Computed values

We ran r2SCAN+rVV10 on Sc3Bi2Te (131) (C2/m) (top layer Sc3Bi2Te, then Sc3Bi2Te) and found that its surface energy per unit area is 0.59 J m⁻².
When the (001) surface of Mg2AuAlSe4 (I-42m) (ending in half a plane of Mg over 2 Se) is calculated with r2SCAN+rVV10, the surface energy per unit area is 0.61 J m⁻².
We ran r²SCAN on the (11-2) surface of KOH (P21/c) (ending in H over O) and found that its surface energy per unit area is 0.25 J m⁻².
We ran r²SCAN on Ca10Al6Ge9 (01-12) (R-3m) (top layer Al, then Ge) and found that its surface energy per unit area is 0.91 J m⁻².
When BaMn2F6 (11-20) (P-31m) (top layer 2 F, then F) is calculated with r2SCAN+U, the surface energy per unit area is 0.53 J m⁻².
When Te2O5 (102) (P2_1) (top layer O (out of TeO), then Te (out of TeO), O (out of 3 O), O (out of TeO), Te (out of TeO), 2 O (out of 3 O), O (out of TeO), Te (out of TeO) and 3 O) is calculated with r²SCAN, the surface energy per unit area is 0.77 J m⁻².
We ran r2SCAN+U on TiTa3O6 (21-34) (R-3) (top layer TiTa3O6, then TiTa3O6) and found that its surface energy per unit area is 1.51 J m⁻².
When ZnAlPS (11-20) (R3m) (top layer ZnAlPS, then ZnAlPS) is calculated with r²SCAN, the surface energy per unit area is 0.79 J m⁻².
When the (001) surface of La6SiSe2S3 (C2/m) (ending in half a plane of S over La and Se) is calculated with r2SCAN+rVV10, the surface energy per unit area is 1.25 J m⁻².
When orthorhombic FeB4 (010) (top layer a half layer of Fe, then B) is calculated with r²SCAN, the surface energy per unit area is 3.29 J m⁻².
We ran r²SCAN on cubic Laves phase MgCu2 (111) (top layer a half layer of Cu, then Mg) and found that its surface energy per unit area is 1.46 J m⁻².
When the (001) surface of Lu2Cr2C3 (C2/m) (ending in Lu over C) is calculated with r²SCAN, the surface energy per unit area is 1.77 J m⁻².